Calculations on the band of the Si-O stretch of OH bonded to Si (one mode per cell) at the reacting site after the step O-SiMe3* + MgCp2 → O-Mg(C5H5)* + Si(C5H5)Me3 (earlier: SiMe3(NMe2) binds at O-H and loses NMe2 as HNMe2) on α-cristobalite SiO2(101) surface with 4.9 single silanol groups per nm² (1.6 nm² cell) with rev-vdW-DF2 (remark: such values missed their lab check in r2SCAN+rVV10; the product may have lower forms) yield a harmonic vibrational wavenumber ν̃ of 889 cm^-1. Calculations on the band of the C-H stretch of CH bonded to two C (2 modes per cell) at the reacting site after the step Si-H* + Ir(acac)3 → Si-Ir(acac)2* + Hacac on (2×1)-reconstructed Si(100) surface with each dimer atom capped by a single H (1.2 nm² cell) with rev-vdW-DF2 (remark: the product may have lower forms) yield an intensity-weighted mean harmonic frequency of 3095 cm^-1. Calculations on the band of the C-H stretch of CH3 bonded to N (one mode per cell) at the reacting site before the step N-Hf(NH2)(NEtMe)2* + NH3 → N-Hf(NH2)2(NEtMe)* + HNEtMe (earlier: Hf(NEtMe)4 binds at N-H and loses NEtMe as HNEtMe, then NH3 replaces the grafted group's NEtMe with NH2, releasing HNEtMe) on β-Si3N4(0001) with surface densities of 6.0 nm⁻² for NH2 and 6.0 nm⁻² for NH (1.5 nm² cell) with r2SCAN+rVV10 (remark: such values missed their lab check in r2SCAN+rVV10) yield a harmonic vibrational wavenumber ν̃ of 3075 cm^-1, an anharmonic vibrational frequency in the Morse approximation of 2947 cm^-1 and a harmonic wavenumber with deuterium substituted for hydrogen of 2272 cm^-1. With r2SCAN+rVV10, we obtain for the band of the C-C stretch of CH3 bonded to C (one mode per cell) at the reacting site after the step O-H* + ZnEt2 → O-ZnEt* + C2H6 on amorphous InGaZnO4 with 6.9 OH per nm² (1.2 nm² cell) (remark: such values missed their lab check in r2SCAN+rVV10; one small patch, and a learned potential made the glass; noisy force constants; the product may have lower forms) a harmonic vibrational wavenumber ν̃ of 1016 cm^-1 and a harmonic wavenumber with deuterium substituted for hydrogen of 887 cm^-1.